Computed values

Calculations on a Ge atom occupying a P lattice site in zinc blende InP (-1 charge state, 1 × 10²⁰ defects per cm³, at 300 K within the relaxation time approximation, excluding scattering by free carriers) with r²SCAN + T-matrix and Boltzmann transport (remark: this method missed its lab check on dopants that give free carriers; the defect's scattering is probably a little low) yield a phonon frequency at 50% thermal conductivity accumulation of 1.3 THz and a MFP below which phonons contribute 50% of the lattice thermal conductivity of 400 nm.
Calculations on Fe on Ga's site in ZnInGaO4 (R3m) (ordered model, neutral, 5 unpaired electrons, 1e20 defects/cm³, 300 K, relaxation-time approximation) with HSE06 (partly with r²SCAN force constants) + T-matrix and Boltzmann transport (remark: the same calculation in r2SCAN missed its lab check; leaves out scattering by the defect's spin or reorientation; the real, disordered material conducts heat much less well) yield a phonon frequency at 50% thermal conductivity accumulation of 1.9 THz and a MFP below which phonons contribute 50% of the lattice thermal conductivity of 170 nm.
Calculations on a P atom occupying a Si lattice site in zinc blende Ge₀.₅Si₀.₅ (ordered structure, +1 charge state, defect concentration 1×10²⁰ cm⁻³, 300 K, RTA, electron-phonon scattering neglected) with HSE06 (partly with r²SCAN force constants) + T-matrix and Boltzmann transport (remark: the same calculation in r2SCAN missed its lab check on dopants that give free carriers; the real, disordered material conducts heat much less well) yield a phonon frequency at 50% thermal conductivity accumulation of 2.0 THz and a MFP below which phonons contribute 50% of the lattice thermal conductivity of 930 nm.
Calculations on a W atom occupying a B lattice site in zinc blende BP (F-43m, no. 216) (-1 charge state, 1 × 10²⁰ defects per cm³, at 300 K within the relaxation time approximation, excluding scattering by free carriers) with HSE06 (partly with r²SCAN force constants) + T-matrix and Boltzmann transport (remark: the same calculation in r2SCAN missed its lab check on dopants that give free carriers; from a small supercell, whose images affect the defect strongly) yield a phonon frequency at 50% thermal conductivity accumulation of 6.4 THz and a MFP below which phonons contribute 50% of the lattice thermal conductivity of 75 nm.
With PBEsol (partly with r²SCAN force constants) + T-matrix and Boltzmann transport, we obtain for a Hf atom occupying an Al lattice site in zinc blende AlAs (+1 charge state, 1 × 10²⁰ defects per cm³, at 300 K within the relaxation time approximation, excluding scattering by free carriers) (remark: the same calculation in r2SCAN missed its lab check on dopants that give free carriers; the defect's scattering is probably a little low) a phonon frequency at 50% thermal conductivity accumulation of 2.3 THz and a MFP below which phonons contribute 50% of the lattice thermal conductivity of 85 nm.
Calculations on an As atom occupying a N lattice site in BN (F-43m, no. 216) (charge state 0, defect concentration 1×10²⁰ cm⁻³, T = 300 K, within the RTA) with HSE06 (partly with r²SCAN force constants) + T-matrix and Boltzmann transport (remark: the same calculation in r2SCAN missed its lab check) yield a phonon frequency at 50% thermal conductivity accumulation of 9.0 THz and a MFP below which phonons contribute 50% of the lattice thermal conductivity of 130 nm.
With PBEsol (partly with r²SCAN force constants) + T-matrix and Boltzmann transport, we obtain for a Nb atom occupying a Hf lattice site in monoclinic HfO₂ (+1 charge state, 1 × 10²⁰ defects per cm³, at 300 K within the relaxation time approximation, excluding scattering by free carriers) (remark: the same calculation in r2SCAN missed its lab check on dopants that give free carriers; the defect's scattering is probably a little low; the host's anharmonic force constants fit less well than usual) a phonon frequency at 50% thermal conductivity accumulation of 2.2 THz and a MFP below which phonons contribute 50% of the lattice thermal conductivity of 43 nm.
With PBEsol (partly with r²SCAN force constants) + T-matrix and Boltzmann transport, we obtain for the Ni interstitial in cubic diamond (C) (charge state 0, defect concentration 1×10²⁰ cm⁻³, T = 300 K, within the RTA) (remark: the same calculation in r2SCAN missed its lab check; from a small supercell, whose images affect the defect strongly) a phonon frequency at 50% thermal conductivity accumulation of 11 THz and a MFP below which phonons contribute 50% of the lattice thermal conductivity of 120 nm.
Calculations on Cl on C's site in 3C-SiC (F-43m) (charge +1, no free-carrier scattering, 1e20 defects/cm³, 300 K, relaxation-time approximation) with PBEsol (partly with r²SCAN force constants) + T-matrix and Boltzmann transport (remark: the same calculation in r2SCAN missed its lab check on dopants that give free carriers; the defect's scattering is probably a little low; may not be converged in the phonon mesh; from a small supercell, whose images affect the defect strongly) yield a phonon frequency at 50% thermal conductivity accumulation of 2.6 THz and a MFP below which phonons contribute 50% of the lattice thermal conductivity of 1300 nm.
Calculations on Fe on In's site in zinc-blende InAs (F-43m) (neutral, 5 unpaired electrons, 1e20 defects/cm³, 300 K, relaxation-time approximation) with PBEsol (partly with r²SCAN force constants) + T-matrix and Boltzmann transport (remark: the same calculation in r2SCAN missed its lab check; leaves out scattering by the defect's spin or reorientation; the host's gap nearly or wholly closes in this functional) yield a phonon frequency at 50% thermal conductivity accumulation of 0.94 THz and a MFP below which phonons contribute 50% of the lattice thermal conductivity of 330 nm.
Calculations on a Ni atom occupying a Ga lattice site in cubic GaAs (300 K, defect conc. 1E20/cm3, q = -1, 2 unpaired e⁻, relaxation-time approx., excl. free-carrier scattering) with PBEsol (partly with r²SCAN force constants) + T-matrix and Boltzmann transport (remark: the same calculation in r2SCAN missed its lab check on dopants that give free carriers; the defect's scattering is probably a little low; leaves out scattering by the defect's spin or reorientation; from a small supercell, whose images affect the defect strongly; sensitive to a small gap between the defect's levels) yield a phonon frequency at 50% thermal conductivity accumulation of 2.1 THz and a MFP below which phonons contribute 50% of the lattice thermal conductivity of 77 nm.
With PBEsol (partly with r²SCAN force constants) + T-matrix and Boltzmann transport, we obtain for interstitial Li in wurtzite BeO (P63mc) (charge +1, no free-carrier scattering, 1e20 defects/cm³, 300 K, relaxation-time approximation) (remark: the same calculation in r2SCAN missed its lab check on dopants that give free carriers; the defect's scattering is probably a little low) a phonon frequency at 50% thermal conductivity accumulation of 7.7 THz and a MFP below which phonons contribute 50% of the lattice thermal conductivity of 91 nm.
With r²SCAN + T-matrix and Boltzmann transport, we obtain for a Sb atom occupying a Ga lattice site in corundum-type Ga₂O₃ (+2 charge state, 1 × 10²⁰ defects per cm³, at 300 K within the relaxation time approximation, excluding scattering by free carriers) (remark: this method missed its lab check on dopants that give free carriers; the defect's scattering is probably a little low) a phonon frequency at 50% thermal conductivity accumulation of 2.5 THz and a MFP below which phonons contribute 50% of the lattice thermal conductivity of 69 nm.
With r²SCAN + T-matrix and Boltzmann transport, we obtain for a Zn substitutional in diamond cubic Si (-2 charge state, 1 × 10²⁰ defects per cm³, at 300 K within the relaxation time approximation, excluding scattering by free carriers) (remark: this method missed its lab check on dopants that give free carriers) a phonon frequency at 50% thermal conductivity accumulation of 1.6 THz and a MFP below which phonons contribute 50% of the lattice thermal conductivity of 1500 nm.
With r²SCAN + T-matrix and Boltzmann transport, we obtain for C on O's site in bixbyite In2O3 (Ia-3) (charge -1, 1 unpaired electron, no free-carrier scattering, 1e20 defects/cm³, 300 K, relaxation-time approximation) (remark: this method missed its lab check on dopants that give free carriers; the defect's scattering is probably a little low; leaves out scattering by the defect's spin or reorientation; the change in the bonds probably reaches beyond the atoms calculated) a phonon frequency at 50% thermal conductivity accumulation of 1.5 THz and a MFP below which phonons contribute 50% of the lattice thermal conductivity of 130 nm.
Calculations on a Sn atom occupying an As lattice site in cubic BAs (-1 charge state, 1 × 10²⁰ defects per cm³, at 300 K within the relaxation time approximation, excluding scattering by free carriers) with PBEsol (partly with r²SCAN force constants) + T-matrix and Boltzmann transport (remark: the same calculation in r2SCAN missed its lab check on dopants that give free carriers) yield a phonon frequency at 50% thermal conductivity accumulation of 3.5 THz and a MFP below which phonons contribute 50% of the lattice thermal conductivity of 230 nm.
With r²SCAN + Boltzmann transport (3- and 4-phonon and isotope scattering), we obtain for diamond-cubic Ge (Fd-3m) (300 K, relaxation-time approximation) a phonon frequency at 10% thermal conductivity accumulation of 0.48 THz, a phonon frequency at 50% thermal conductivity accumulation of 1.6 THz and a phonon frequency at 90% thermal conductivity accumulation of 4.1 THz.
With r²SCAN + T-matrix and Boltzmann transport, we obtain for a vacancy on the Ga sublattice of hexagonal GaN (-3 charge state, 1 × 10²⁰ defects per cm³, at 300 K within the relaxation time approximation, excluding scattering by free carriers) (remark: this method missed its lab check on dopants that give free carriers; the defect's scattering is probably a little low; a lower structure may have been missed; this charge state may not be the stable one) a phonon frequency at 50% thermal conductivity accumulation of 1.8 THz and a MFP below which phonons contribute 50% of the lattice thermal conductivity of 890 nm.
With r²SCAN + T-matrix and Boltzmann transport, we obtain for a vacancy on the Al sublattice of alpha-Al₂O₃ (R-3c, no. 167) (-3 charge state, 1 × 10²⁰ defects per cm³, at 300 K within the relaxation time approximation, excluding scattering by free carriers) (remark: this method missed its lab check on dopants that give free carriers; the defect's scattering is probably a little low; the change in the bonds probably reaches beyond the atoms calculated; a lower structure may have been missed; this charge state may not be the stable one) a phonon frequency at 50% thermal conductivity accumulation of 3.9 THz and a MFP below which phonons contribute 50% of the lattice thermal conductivity of 63 nm.
Calculations on an In atom occupying a Zr lattice site in monoclinic ZrO₂ (-1 charge state, 1 × 10²⁰ defects per cm³, at 300 K within the relaxation time approximation, excluding scattering by free carriers) with r²SCAN + T-matrix and Boltzmann transport (remark: this method missed its lab check on dopants that give free carriers; the defect's scattering is probably a little low; the host's anharmonic force constants fit less well than usual) yield a phonon frequency at 50% thermal conductivity accumulation of 2.8 THz and a MFP below which phonons contribute 50% of the lattice thermal conductivity of 26 nm.
Calculations on a Ge atom occupying an In lattice site in w-InN (+1 charge state, 1 × 10²⁰ defects per cm³, at 300 K within the relaxation time approximation, excluding scattering by free carriers) with PBEsol (partly with r²SCAN force constants) + T-matrix and Boltzmann transport (remark: the same calculation in r2SCAN missed its lab check on dopants that give free carriers; the defect's scattering is probably a little low; the host's gap nearly or wholly closes in this functional) yield a phonon frequency at 50% thermal conductivity accumulation of 1.7 THz and a MFP below which phonons contribute 50% of the lattice thermal conductivity of 390 nm.
Calculations on Be on Zn's site in wurtzite ZnO (P63mc) (neutral, 1e20 defects/cm³, 300 K, relaxation-time approximation) with HSE06 (partly with r²SCAN force constants) + T-matrix and Boltzmann transport (remark: the same calculation in r2SCAN missed its lab check) yield a phonon frequency at 50% thermal conductivity accumulation of 1.9 THz and a MFP below which phonons contribute 50% of the lattice thermal conductivity of 180 nm.
Calculations on a C atom occupying a Sn lattice site in tetragonal rutile SnO₂ (q = 0, C displaced into an interstitial–vacancy-like geometry, n_def = 1 × 10²⁰ cm⁻³, T = 300 K, BTE-RTA) with PBEsol (partly with r²SCAN force constants) + T-matrix and Boltzmann transport (remark: the same calculation in r2SCAN missed its lab check) yield a phonon frequency at 50% thermal conductivity accumulation of 2.2 THz and a MFP below which phonons contribute 50% of the lattice thermal conductivity of 36 nm.
With PBEsol (partly with r²SCAN force constants) + T-matrix and Boltzmann transport, we obtain for In on Si's site in β-Si3N4 (P63/m) (charge -1, no free-carrier scattering, 1e20 defects/cm³, 300 K, relaxation-time approximation) (remark: the same calculation in r2SCAN missed its lab check on dopants that give free carriers; the defect's scattering is probably a little low; may not be converged in the phonon mesh; this method makes the pure crystal's conductivity far too high) a phonon frequency at 50% thermal conductivity accumulation of 4.3 THz and a MFP below which phonons contribute 50% of the lattice thermal conductivity of 46 nm.